First-principles data

Crystal & Space group & Functional & avg. 1NN shell distance (H site) [Å] \\
\hline
PNO$_{2}$H$_{6}$ & C2/m & rVV10 & 1.510 \\
CsSnH$_{2}$Br & Cm & DFT (PBEsol) & 1.809 \\